HSE06 with spin-orbit coupling where it matters, over all directions gives rhombohedral Be5Ga2N2S5 (space group R3m) a me* of 0.40 m₀. HSE06 with spin-orbit coupling where it matters predicts that orthorhombic Ba2ZnP2 (space group Ibam) (carriers: both) has a me* of 0.51 m₀.